Computed values

## Y6GaSn2 (P-62m), (10-10) surface, 21.3 Å film
r2SCAN+SOC results
DOS within ~0.2 eV of EF: 1.288 states/eV per atom